We ran r2SCAN meta-GGA on Ba3Pd2 in P-3m1, #164 and found that its bulk modulus is 16 GPa.

When SbSiTe3 in R-3 is calculated with r2SCAN+rVV10, the density is 5.46 g/cm³, the energy above competing phases is -25 meV/atom and the cohesive energy is 3.16 eV/atom.